DFT results

MgZnSiO4 (R-3); r²SCAN; atomic volume 12.4 Å³/atom
HfMnO₃ (R3̄); r²SCAN; atomic volume 12.1 Å³/atom